First-principles data

r2SCAN+U predicts that Fr₅PuO₆ (francium plutonium oxide) (C2/m, No. 12) has a first-neighbor distance r(Pu–O) of 2.01 Å and a first-neighbor distance r(Fr–O) of 2.95 Å. r2SCAN gives the Rb-K-Zn-Pb compound RbKZnPb (Amm2, No. 38) a first-neighbor distance r(Zn–Pb) of 2.65 Å, a smallest potassium–potassium separation d_min of 3.79 Å and a smallest rubidium–rubidium separation d_min of 3.81 Å. r2SCAN+rVV10 predicts that La₆Ir₂Se₃S (C2/m, No. 12) has a first-neighbor distance r(La–Ir) of 2.81 Å, a first-neighbor distance r(La–S) of 3.00 Å and a first-neighbor distance r(La–Se) of 3.07 Å. r2SCAN+rVV10 predicts that C₁₄H₁₃N₃O₈ (P-1, No. 2) has a first-neighbor distance r(H–O) of 0.97 Å, a first-neighbor distance r(H–N) of 1.02 Å, a first-neighbor distance r(C–H) of 1.08 Å, a first-neighbor distance r(O–N) of 1.23 Å, a first-neighbor distance r(C–O) of 1.24 Å and a first-neighbor distance r(C–N) of 1.29 Å. r2SCAN gives Sr₄Pd₅ZnP₆ (strontium palladium zinc phosphide) (Immm, No. 71) a smallest phosphorus–phosphorus separation d_min of 2.26 Å, a first-neighbor distance r(Pd–P) of 2.39 Å, a first-neighbor distance r(Zn–P) of 2.60 Å and a first-neighbor distance r(Sr–P) of 3.15 Å. r2SCAN predicts that the Pd-Sn compound Pd₅Sn (Cmmm, No. 65) has a smallest palladium–palladium separation d_min of 2.77 Å and a first-neighbor distance r(Pd–Sn) of 2.77 Å. r2SCAN+U+rVV10 gives TlMoCl₆ (thallium molybdenum chloride) (R-3m, No. 166) a first-neighbor distance r(Mo–Cl) of 2.34 Å and a first-neighbor distance r(Tl–Cl) of 3.43 Å. r2SCAN gives the Y-Pt-Al compound Y₂Pt₄Al₅ (Fmmm, No. 69) a first-neighbor distance r(Pt–Al) of 2.50 Å and a first-neighbor distance r(Y–Pt) of 3.07 Å.